Simulation summary

tungsten at the [1-10] tilt Σ11 (113) symmetric coincidence-site-lattice grain boundary in FCC Rh, substitutional at a Rh site 2.3 Å from the GB plane, one solute per 0.84 nm² / DFT-r2SCAN (remark: this method missed its lab check) / solute segregation energy, referenced to a substitutional site in bulk Rh (negative values favour segregation) -0.01 eV